ordered InP0.5Sb0.5 in P-4m2, at 1.5 GPa; HSEsol; calculated band gap 0.0 eV